First-principles data

YPdAl5 (P4/mmm), In-for-Pd substitution, substituted fraction x = 1/4
functional: r²SCAN
lattice constant a: 4.354 angstrom
unit-cell edge length c: 6.935 angstrom
avg. dopant–NN distance (8 neighbors): 2.711 angstrom
relative change in mean atomic volume: 3.173 %

Co2Pt2Cu (Imm2), (010) surface, 5.4 Å film
functional: HSE
density of electronic states g(E) within roughly 0.2 eV on either side of the Fermi level: 0.296 states/eV per atom
spin polarization near the Fermi level: 1.11 %
highest spin moment of any atom: 2.380 μ_B

palladium monoselenide (P4_2/m), Fe-for-Pd substitution (site 2 of 3), substituted fraction x = 1/16
functional: HISS
net spin magnetisation per cell: 2 μ_B
highest spin moment of any atom: 2.083 μ_B

In5NP2As2 (Cm), neutral In vacancy (site 3 of 5), 30-atom cell, from the pure elements
functional: r2SCAN+D3(BJ)-ATM
remark: doubtful: it includes the strain energy of another functional's geometry
E_form: 3.3 eV

(010)-oriented Ge3SiC surface (Cm), t_film = 5.5 Å
functional: optB88-vdW
ionization potential: 4.8 eV

mitrofanovite Pt3Te4 (R-3m), Ag-for-Pt substitution (next to 3 Pt and 3 Te), substituted fraction x = 1/12
functional: TM
remark: doubtful: it includes the strain energy of another functional's geometry
ΔE_sub: 1.2 eV

(101)-oriented Ni5Ga4Al surface (P4/mmm), t_film = 8.5 Å
functional: MACE-MPA-0 (machine-learned potential)
specific surface energy: 1.7 J/m2

Au5Zn4Al (P4/mmm)
functional: r²SCAN
remark: doubtful
density of electronic states g(E) within roughly 0.4 eV on either side of the Fermi level: 0.212 states/eV per atom

Mg3YSc3 (P6_3/m)
functional: r2SCAN+D3(BJ)-ATM
formation energy from the elements: 0.0 eV/atom

Cr2AgSe4 (I41/amd)
functional: r²SCAN
density of electronic states g(E) within roughly 0.4 eV on either side of the Fermi level: 0.345 states/eV per atom
spin polarization near the Fermi level: 42.19 %
highest spin moment of any atom: 3.122 μ_B

L12 TiRh3, Sb-for-Rh substitution, substituted fraction x = 1/24
functional: r²SCAN
lattice constant a: 3.839 angstrom
avg. dopant–NN distance (12 neighbors): 2.785 angstrom
relative change in mean atomic volume: 1.431 %

Pd3Sb2 (Ibam)
functional: r2SCAN+rVV10
density of electronic states g(E) within roughly 0.2 eV on either side of the Fermi level: 0.386 states/eV per atom